Calculated properties

Calculations on TaPt2 in Cmcm with hybrid DFT (HSE06) yield a lowest optical phonon frequency at Γ (imaginary shown as negative) of 49.26 1/cm.
Calculations on AlCu in P6/mmm with DFT (PBEsol) yield a lowest optical phonon frequency at Γ (imaginary shown as negative) of 72.46 1/cm.
Calculations on Al3GaS4Se2 in Cm (on the lattice of Al3InS4Se2) with DFT (r2SCAN) yield a lowest optical phonon frequency at Γ (imaginary shown as negative) of 57.33 1/cm.
With rVV10, we obtain for Cu2SnBr6 in R-3 (at p = 4 GPa) a lowest optical phonon frequency at Γ (imaginary shown as negative) of 39.62 1/cm.
With DFT (r2SCAN), we obtain for Cr2InB2 in Cmmm (uniaxially strained by +4.5% along [010], zero transverse strain) a lowest optical phonon frequency at Γ (imaginary shown as negative) of 93.06 1/cm.
Calculations on α-lithium boronitride with SOGGA yield a lowest optical phonon frequency at Γ (imaginary shown as negative) of 119.8 1/cm.
Calculations on ZrPd in P4/nmm (cell parameters taken from TaPd) with PET-OMat-S (machine-learned potential) yield a lowest optical phonon frequency at Γ (imaginary shown as negative) of 128.8 1/cm.
With BEEF-vdW, we obtain for B19 TiPd in Pmma (ε_biax = +2.4% in the (100) plane) a lowest optical phonon frequency at Γ (imaginary shown as negative) of 63.12 1/cm.
With hybrid DFT (HSE06), we obtain for CaMgAsH in P4/nmm a lowest optical phonon frequency at Γ (imaginary shown as negative) of 82.74 1/cm.
Calculations on V5Pd in Cmmm (at p = 4.5 GPa) with DFT (r2SCAN) yield a lowest optical phonon frequency at Γ (imaginary shown as negative) of 148.2 1/cm.
With DFT (PBEsol), we obtain for NaBaAgSnS4 in I-4 (at p = 1 GPa) a lowest optical phonon frequency at Γ (imaginary shown as negative) of 35.64 1/cm, a relative permittivity ε_r (electronic contribution, averaged over directions) of 6.159, an isotropically averaged refractive index n(λ → ∞) of 2.482 and a double refraction (n_e − n_o) of -0.145.
Calculations on LaRu2Si2B in P4/mmm with PET-OMat-S (machine-learned potential) yield a lowest optical phonon frequency at Γ (imaginary shown as negative) of 105.7 1/cm.
Calculations on ZrAl2Si2 in P-3m1 with PET-MAD-S 1.6 (machine-learned potential) yield a lowest optical phonon frequency at Γ (imaginary shown as negative) of 157.3 1/cm.
With DFT (r2SCAN), we obtain for Na3Li3TePo2 in Imm2 (+2.25% uniaxial strain along [001], other dimensions held) a lowest optical phonon frequency at Γ (imaginary shown as negative) of 43.07 1/cm, a relative permittivity ε_r (electronic contribution, averaged over directions) of 4.596 and an isotropically averaged refractive index n(λ → ∞) of 2.144.
Calculations on NaScOsH6 in F-43m with PBEsol+D3(BJ) yield a lowest optical phonon frequency at Γ (imaginary shown as negative) of 191.3 1/cm, a relative permittivity ε_r (electronic contribution, averaged over directions) of 6.516, an isotropically averaged refractive index n(λ → ∞) of 2.553 and a double refraction (n_e − n_o) of 0.000.
With DFT (PBEsol), we obtain for La2Al2Te in R-3m a lowest optical phonon frequency at Γ (imaginary shown as negative) of 101.1 1/cm, a ρ_ab (phonon-limited, 300 K) of 45.23 μΩ cm, an e-ph resistivity at 300 K (I ∥ c) of 56.78 μΩ cm, a total EPC strength λ of 0.262 and an electronic mean free path at T = 300 K of 7.461 nm.